| formula | symmetry | system | method | remark | result |
|---|---|---|---|---|---|
| orthorhombic ordered Mg$_{0.25}$Zn$_{0.25}$Cd$_{0.5}$Te | Pmm2 | 1 + 1 superlattice | PET-OMat-S (machine-learned potential) | - | ΔH$_f$ -0.56 eV per atom |
| trigonal ordered Hf$_{0.5}$Ti$_{0.5}$SeTe$_{0.5}$S$_{0.5}$ | P3m1 | 1 + 1 superlattice | DFT (LDA) | doubtful: it includes the strain energy of another functional's geometry | ΔH$_f$ -1.21 eV per atom |
| GeSc$_2$Se$_2$Te$_2$ | - | free-standing 2D crystal | DFT-HSE06 | doubtful | valence band maximum below the vacuum level 5.46 eV |
| cubic ordered Hf$_{0.5}$Zr$_{0.5}$Co$_2$ | F$\bar{4}$3m | 1 + 1 superlattice | DFT (LDA) | - | mean atomic volume 12.6 A^3/atom |
| tetragonal In$_4$Ga$_2$Sb$_3$As$_3$ | P$\bar{4}$m2 | 1 + 1 superlattice | DFT (LDA) | - | ΔH$_f$ -0.15 eV per atom |
| tetragonal ordered Sc$_{0.5}$Ga$_{0.5}$N | P4/mmm | - | DFT-PBEsol | - | mean atomic volume 10.5 A^3/atom |
| SrPbPI | - | free-standing 2D crystal, two layers, turned 180°, Pb over P | DFT-PBE | doubtful | vacuum work function 6.08 eV |
| ZrSSe | - | sheet, two layers, parallel, Se over Zr | DFT-PBE | doubtful | valence band maximum below the vacuum level 5.65 eV |
| chalcopyrite CuAlSe$_2$ | I$\bar{4}$2d | - | DFT-PBE | - | electron band mass 0.11 mₑ |
| orthorhombic InBAl$_2$Sb$_2$As$_2$ | Pmm2 | - | MACE-MPA-0 (machine-learned potential) | - | VRH shear modulus G 21.85 GPa; Young's modulus (Voigt–Reuss–Hill average) 58.12 GPa; max. Γ phonon freq. (computed cell) 465.3 1/cm |
| InS | - | sheet, two layers, parallel, S over S | revPBE | - | E$_{vac}$ − E$_{CBM}$ 4.52 eV |
| orthorhombic ScNbO$_4$ | Cmmm | - | DFT-PBE | - | harmonic average of the effective mass of holes over crystal directions 2.206 mₑ |